Simulation summary

## HAlSe2 (Pnma), neutral Se vacancy defect (Vac_Se) (3-fold site), 32-atom cell, from the pure elements
r2SCAN results
remark: doubtful: it includes the strain energy of another functional's geometry
formation enthalpy: 1.07 eV

## ordered InAs0.5Sb0.5 (P3m1), neutral As-on-Sb antisite defect (As_Sb), 36-atom cell, from the pure elements
r2SCAN results
remark: doubtful
formation enthalpy: -0.35 eV

## Nb4CP3 (P3m1), neutral Nb vacancy (site 7 of 8), 48-atom cell, from the pure elements
r²SCAN+rVV10 results
remark: doubtful: it includes the strain energy of another functional's geometry
formation enthalpy: 1.62 eV

## LaPd5 (P6/mmm), neutral Pd vacancy defect (Vac_Pd) (6-fold site), 36-atom cell, Pd-rich
PBE results
formation enthalpy: 0.96 eV

## cubic InN, neutral Cu interstitial (Cu_i), 32-atom cell, N-rich
MACE-MPA-0 (machine-learned potential) results
formation enthalpy: 2.49 eV

## Ca2Be4As3P (P1), neutral P-on-As antisite defect (P_As) (site 3 of 3), 50-atom cell, from the pure elements
PBE results
formation enthalpy: -0.32 eV

## Ti2HfCN2 (P-3m1), neutral Hf vacancy, 24-atom cell, from the pure elements
LAK results
remark: doubtful: it includes the strain energy of another functional's geometry
formation enthalpy: 1.75 eV

## Ce (Fm-3m), neutral C interstitial, 27-atom cell, from the pure elements
PBEsol results
formation enthalpy: 0.43 eV

## InGaAl2O6 (Cm), neutral H interstitial (H_i), 30-atom cell, from the pure elements
PBE results
formation enthalpy: 1.42 eV

## ordered NbS1.5Te0.5 (Pmn21), neutral H interstitial (H_i), 24-atom cell, from the pure elements
vdW-DF-cx results
remark: doubtful: it includes the strain energy of another functional's geometry
formation enthalpy: -0.56 eV

## ordered Mg0.5Zn0.5O (P-4m2), neutral O vacancy defect (Vac_O), 32-atom cell, from the pure elements
r2SCAN results
formation enthalpy: 5.18 eV

## SrAgAs (P63/mmc), neutral H interstitial (H_i), 24-atom cell, from the pure elements
BLYP results
remark: doubtful: it includes the strain energy of another functional's geometry
formation enthalpy: 0.94 eV

## Hg2SSe (P-4m2), neutral Hg vacancy, 32-atom cell, from the pure elements
LDA results
remark: doubtful: it includes the strain energy of another functional's geometry
formation enthalpy: 2.73 eV

## CsBaSb4 (Pm), neutral B interstitial (B_i), 36-atom cell, from the pure elements
PET-OMAD-S (machine-learned potential) results
remark: doubtful
formation enthalpy: 1.87 eV

## TaMoSSe3 (P3m1), neutral S-on-Se antisite defect (S_Se) (site 1 of 3), 24-atom cell, from the pure elements
SevenNet-l3i5 (machine-learned potential) results
remark: doubtful: it includes the strain energy of another functional's geometry
formation enthalpy: -0.57 eV

## AgCuAl3 (P3m1), neutral Al vacancy defect (Vac_Al) (12-fold site), 30-atom cell, from the pure elements
PBEsol results
formation enthalpy: 0.19 eV

## rock-salt CsI, neutral Cs-on-I antisite defect (Cs_I), 32-atom cell, Cs-rich
PBE results
remark: doubtful: it includes the strain energy of another functional's geometry
formation enthalpy: 2.02 eV

## Li16Nb2N8O (R-3), neutral Li vacancy (next to 6 Li and 4 N), 27-atom cell, from the pure elements
PBE results
formation enthalpy: 2.70 eV

## SnMo3S8 (P-6m2), neutral S-on-Mo antisite defect (S_Mo) (site 2 of 2), 36-atom cell, from the pure elements
MACE-MPA-0 (machine-learned potential) results
remark: doubtful: it includes the strain energy of another functional's geometry
formation enthalpy: 5.25 eV

## HfTiN2 (P4/mmm), neutral Ti vacancy, 32-atom cell, from the pure elements
PBEsol results
remark: doubtful: it includes the strain energy of another functional's geometry
formation enthalpy: 3.00 eV

## trigonal Ge2Sb2Te5, neutral Te-on-Sb antisite defect (Te_Sb), 36-atom cell, from the pure elements
rev-vdW-DF2 results
formation enthalpy: 0.92 eV

## CuAu-ordered In0.5Al0.5As (P-4m2), neutral As vacancy defect (Vac_As), 32-atom cell, from the pure elements
PBE results
formation enthalpy: 3.09 eV

## CuAl2-type Zr2Rh, neutral Rh vacancy defect (Vac_Rh), 24-atom cell, Rh-rich
PET-OMAD-S (machine-learned potential) results
formation enthalpy: 2.66 eV

## ordered Hg0.5Zn0.5Se (P3m1), neutral Zn vacancy defect (Vac_Zn) (site 3 of 3), 36-atom cell, from the pure elements
PW91 results
remark: doubtful: it includes the strain energy of another functional's geometry
formation enthalpy: 2.64 eV

## CuPt-ordered GaP0.5As0.5, neutral Ga vacancy defect (Vac_Ga) (next to 3 As and 1 P), 28-atom cell, from the pure elements
PBE results
remark: doubtful
formation enthalpy: 3.34 eV

## SnSi3C4 (P3m1), neutral Si-on-C antisite (site 3 of 4), under -1.5% of biaxial strain in the (0001) plane (on the ordered crystal's own axes), 32-atom cell, from the pure elements
PBE+D3 results
remark: doubtful: it includes the strain energy of another functional's geometry
formation enthalpy: 4.05 eV

## TiNb2AlC2 (P3m1), neutral Nb vacancy defect (Vac_Nb) (site 1 of 4), 48-atom cell, from the pure elements
PBE results
remark: doubtful: it includes the strain energy of another functional's geometry
formation enthalpy: 3.70 eV

## InGa2Sb3 (I-4m2), neutral Ga vacancy defect (Vac_Ga), 30-atom cell, from the pure elements
r2SCAN results
remark: doubtful: it includes the strain energy of another functional's geometry
formation enthalpy: 2.45 eV

## Sc2GaAlO6 (R3), neutral O vacancy (site 2 of 2), 40-atom cell, from the pure elements
r2SCAN results
formation enthalpy: 5.90 eV

## Ba2BiSbO4Cl2 (Amm2), neutral O vacancy defect (Vac_O), 30-atom cell, from the pure elements
PBEsol results
remark: doubtful: it includes the strain energy of another functional's geometry
formation enthalpy: 3.94 eV

## InGaPAs (R3m), neutral As-on-In antisite defect (As_In), 28-atom cell, from the pure elements
r2SCAN results
remark: doubtful: it includes the strain energy of another functional's geometry
formation enthalpy: 2.22 eV

## Cd3ZnSe2Te2 (P3m1), neutral Cd-on-Se antisite defect (Cd_Se) (next to 3 Cd and 1 Zn), 32-atom cell, from the pure elements
PBE results
remark: doubtful
formation enthalpy: 3.12 eV